{"formula": "tetragonal ordered Sn0.125Ge0.125Si0.75", "sg": "#111", "case": "substitutional phosphorus impurity at the germanium site, 1 in 4", "xc": "DFT-PBE", "lattice parameter a [Å]": 5.610, "cell length c [Å]": 5.673, "doped-site bond distance d_avg, averaged over the 4 nearest neighbours [Å]": 2.376, "atomic volume change ΔΩ/Ω0 [%]": -1.121}
{"formula": "tetragonal IrPdGe", "sg": "#129", "case": "neutral palladium-on-iridium antisite, 24-atom cell", "xc": "RPBE", "density of states N(E) averaged over approximately EF ± 0.4 eV [states/eV per atom]": 0.581}